orthorhombic ordered Ge0.75Si0.25 (Pmma), (010)-plane biaxial strain: +3%, cell clamped out of plane
functional: Tersoff (force field)
E(ε) − E(0): 23.21 meV atom⁻¹
average in-plane stress (σ_xx + σ_yy)/2 (tensile > 0): 5.284 GPa